With r²SCAN + spin-orbit coupling, we obtain for electrons in BaP10 [Cmc21] a Seebeck coefficient at 300 K and a carrier concentration of 1e+18 cm⁻³ of -649 μV/K, a Seebeck coefficient at 300 K and a carrier concentration of 1e+19 cm⁻³ of -451 μV/K, a Seebeck coefficient at 300 K and a carrier concentration of 1e+20 cm⁻³ of -258 μV/K and a Seebeck coefficient at 300 K and a carrier concentration of 1e+21 cm⁻³ of -89 μV/K. With HSE06, we obtain for electrons in ErP [Fm-3m] a Seebeck coefficient at 300 K and a carrier concentration of 1e+18 cm⁻³ of -6 μV/K, a Seebeck coefficient at 300 K and a carrier concentration of 1e+19 cm⁻³ of -6 μV/K, a Seebeck coefficient at 300 K and a carrier concentration of 1e+20 cm⁻³ of -7 μV/K and a Seebeck coefficient at 300 K and a carrier concentration of 1e+21 cm⁻³ of -16 μV/K. Calculations on positive charge carriers (holes) in ZrCaTeO6 [P-31c] with HSE06 + spin-orbit coupling (remark: The holes are so heavy that they may hop rather than move in bands, which the calculation assumes) yield a Seebeck coefficient at 300 K and a carrier concentration of 1e+18 cm⁻³ of 819 μV/K, a Seebeck coefficient at 300 K and a carrier concentration of 1e+19 cm⁻³ of 621 μV/K, a Seebeck coefficient at 300 K and a carrier concentration of 1e+20 cm⁻³ of 422 μV/K and a Seebeck coefficient at 300 K and a carrier concentration of 1e+21 cm⁻³ of 224 μV/K. With r²SCAN + spin-orbit coupling, we obtain for electrons as charge carriers in PdZn2O4 [Imma] (remark: The undoped crystal's own electrons and holes change the coefficient by 10 μV/K or more up to 10¹⁸ per cm³ at 300 K, up to 10¹⁹ at 600 K and up to 10²⁰ at 900 K, and the second set's often at heavier doping and lower temperature too. Those values hang on the gap, and on giving electrons and holes the same relaxation time. r2SCAN usually makes a gap too narrow. HSE06 gives these bands a gap of 1.53 eV) a Seebeck coefficient at 300 K and a carrier concentration of 1e+18 cm⁻³ of -416 μV/K, a Seebeck coefficient at 300 K and a carrier concentration of 1e+19 cm⁻³ of -252 μV/K, a Seebeck coefficient at 300 K and a carrier concentration of 1e+20 cm⁻³ of -148 μV/K and a Seebeck coefficient at 300 K and a carrier concentration of 1e+21 cm⁻³ of -69 μV/K. With r²SCAN + spin-orbit coupling, we obtain for positive charge carriers (holes) in Y4C7 [P21/c] (remark: The undoped crystal's own electrons and holes change the coefficient by 10 μV/K or more up to 10¹⁹ per cm³ at 300 K, up to 10²⁰ at 600 K and up to 10²⁰ at 900 K, and the second set's often at heavier doping and lower temperature too. Those values, of which some even have their sign reversed, hang on the gap, and on giving electrons and holes the same relaxation time. r2SCAN usually makes a gap too narrow. HSE06 gives these bands a gap of 0.33 eV) a Seebeck coefficient at 300 K and a carrier concentration of 1e+18 cm⁻³ of -28 μV/K, a Seebeck coefficient at 300 K and a carrier concentration of 1e+19 cm⁻³ of 146 μV/K, a Seebeck coefficient at 300 K and a carrier concentration of 1e+20 cm⁻³ of 81 μV/K and a Seebeck coefficient at 300 K and a carrier concentration of 1e+21 cm⁻³ of 37 μV/K. With HSE06 + spin-orbit coupling, we obtain for electrons in BeSnSb2 [I-42d] a Seebeck coefficient at 300 K and a carrier concentration of 1e+18 cm⁻³ of -404 μV/K, a Seebeck coefficient at 300 K and a carrier concentration of 1e+19 cm⁻³ of -214 μV/K, a Seebeck coefficient at 300 K and a carrier concentration of 1e+20 cm⁻³ of -76 μV/K and a Seebeck coefficient at 300 K and a carrier concentration of 1e+21 cm⁻³ of -34 μV/K. With HSE06 + spin-orbit coupling, we obtain for positive charge carriers (holes) in ordered WSe0.5S1.5 [Pm] a Seebeck coefficient at 300 K and a carrier concentration of 1e+18 cm⁻³ of 438 μV/K, a Seebeck coefficient at 300 K and a carrier concentration of 1e+19 cm⁻³ of 245 μV/K, a Seebeck coefficient at 300 K and a carrier concentration of 1e+20 cm⁻³ of 87 μV/K and a Seebeck coefficient at 300 K and a carrier concentration of 1e+21 cm⁻³ of 36 μV/K. With HSE06 + spin-orbit coupling, we obtain for electrons as charge carriers in lanthanum oxide nitrate [Pcca] (remark: The electrons are so heavy that they may hop rather than move in bands, which the calculation assumes) a Seebeck coefficient at 300 K and a carrier concentration of 1e+18 cm⁻³ of -768 μV/K, a Seebeck coefficient at 300 K and a carrier concentration of 1e+19 cm⁻³ of -569 μV/K, a Seebeck coefficient at 300 K and a carrier concentration of 1e+20 cm⁻³ of -371 μV/K and a Seebeck coefficient at 300 K and a carrier concentration of 1e+21 cm⁻³ of -172 μV/K. With r²SCAN + spin-orbit coupling, we obtain for electrons as charge carriers in osmium disilicide [C2/m] (remark: The undoped crystal's own electrons and holes change the coefficient by 10 μV/K or more up to 10²⁰ per cm³ at 300 K, up to 10²⁰ at 600 K and up to 10²¹ at 900 K, and the second set's often at heavier doping and lower temperature too. Those values, of which some even have their sign reversed, hang on the overlap, and on giving electrons and holes the same relaxation time. HSE06 gives these bands a gap of 0.24 eV) a Seebeck coefficient at 300 K and a carrier concentration of 1e+18 cm⁻³ of 42 μV/K, a Seebeck coefficient at 300 K and a carrier concentration of 1e+19 cm⁻³ of 40 μV/K, a Seebeck coefficient at 300 K and a carrier concentration of 1e+20 cm⁻³ of 24 μV/K and a Seebeck coefficient at 300 K and a carrier concentration of 1e+21 cm⁻³ of -35 μV/K. With HSE06 + spin-orbit coupling, we obtain for positive charge carriers (holes) in caesium hexafluorobromate [R-3] (remark: The holes are so heavy that they may hop rather than move in bands, which the calculation assumes) a Seebeck coefficient at 300 K and a carrier concentration of 1e+18 cm⁻³ of 798 μV/K, a Seebeck coefficient at 300 K and a carrier concentration of 1e+19 cm⁻³ of 599 μV/K, a Seebeck coefficient at 300 K and a carrier concentration of 1e+20 cm⁻³ of 401 μV/K and a Seebeck coefficient at 300 K and a carrier concentration of 1e+21 cm⁻³ of 204 μV/K. With r²SCAN + spin-orbit coupling, we obtain for positive charge carriers (holes) in K2NiF4-type C2S a Seebeck coefficient at 300 K and a carrier concentration of 1e+18 cm⁻³ of 633 μV/K, a Seebeck coefficient at 300 K and a carrier concentration of 1e+19 cm⁻³ of 435 μV/K, a Seebeck coefficient at 300 K and a carrier concentration of 1e+20 cm⁻³ of 243 μV/K and a Seebeck coefficient at 300 K and a carrier concentration of 1e+21 cm⁻³ of 92 μV/K. With r²SCAN + spin-orbit coupling, we obtain for positive charge carriers (holes) in calcium tetrafluoroborate [C2/m] (remark: The holes are so heavy that they may hop rather than move in bands, which the calculation assumes) a Seebeck coefficient at 300 K and a carrier concentration of 1e+18 cm⁻³ of 820 μV/K, a Seebeck coefficient at 300 K and a carrier concentration of 1e+19 cm⁻³ of 621 μV/K, a Seebeck coefficient at 300 K and a carrier concentration of 1e+20 cm⁻³ of 423 μV/K and a Seebeck coefficient at 300 K and a carrier concentration of 1e+21 cm⁻³ of 227 μV/K. With HSE06 + spin-orbit coupling, we obtain for positive charge carriers (holes) in ZnBaPF [P4/nmm] a Seebeck coefficient at 300 K and a carrier concentration of 1e+18 cm⁻³ of 577 μV/K, a Seebeck coefficient at 300 K and a carrier concentration of 1e+19 cm⁻³ of 381 μV/K, a Seebeck coefficient at 300 K and a carrier concentration of 1e+20 cm⁻³ of 197 μV/K and a Seebeck coefficient at 300 K and a carrier concentration of 1e+21 cm⁻³ of 44 μV/K. Calculations on positive charge carriers (holes) in Mg2BaO3 [Immm] with HSE06 + spin-orbit coupling yield a Seebeck coefficient at 300 K and a carrier concentration of 1e+18 cm⁻³ of 514 μV/K, a Seebeck coefficient at 300 K and a carrier concentration of 1e+19 cm⁻³ of 319 μV/K, a Seebeck coefficient at 300 K and a carrier concentration of 1e+20 cm⁻³ of 146 μV/K and a Seebeck coefficient at 300 K and a carrier concentration of 1e+21 cm⁻³ of 96 μV/K. With r²SCAN + spin-orbit coupling, we obtain for electrons as charge carriers in calcium metavanadate [C2/m] (remark: The electrons are so heavy that they may hop rather than move in bands, which the calculation assumes) a Seebeck coefficient at 300 K and a carrier concentration of 1e+18 cm⁻³ of -830 μV/K, a Seebeck coefficient at 300 K and a carrier concentration of 1e+19 cm⁻³ of -632 μV/K, a Seebeck coefficient at 300 K and a carrier concentration of 1e+20 cm⁻³ of -434 μV/K and a Seebeck coefficient at 300 K and a carrier concentration of 1e+21 cm⁻³ of -240 μV/K. Calculations on electrons as charge carriers in PdSrBaO3 [C2/m] with HSE06 + spin-orbit coupling yield a Seebeck coefficient at 300 K and a carrier concentration of 1e+18 cm⁻³ of -583 μV/K, a Seebeck coefficient at 300 K and a carrier concentration of 1e+19 cm⁻³ of -387 μV/K, a Seebeck coefficient at 300 K and a carrier concentration of 1e+20 cm⁻³ of -202 μV/K and a Seebeck coefficient at 300 K and a carrier concentration of 1e+21 cm⁻³ of -43 μV/K.